[ωB97M-V//r2SCAN+rVV10] methylated amorphous SiO2 (a model of SiOCH), with 2.8 Si-CH3 and 1.4 OH per nm², reaction [C2H3O2]* + Ta(NMe2)5 → NMe2* + [C2H3O2]Ta(NMe2)4 (Ta(NMe2)5 = pentakis(dimethylamido)tantalum) at a full inhibitor layer of acetic acid (bound by AcOH + OH* → C2H3O2* + H2O; 0.7 per nm²), 1.45 nm² cell (remark: not checked against measurements; one patch of a glass that a learned potential made; the slab may have a lower form): transition-state energy (relative to the separated reactants) = 1.20 eV, activation barrier (from the adsorbed state) = 1.94 eV, reaction energy (from the separated reactants to the adsorbed products) = -1.78 eV, reaction energy (from the separated reactants to the separated products) = -0.80 eV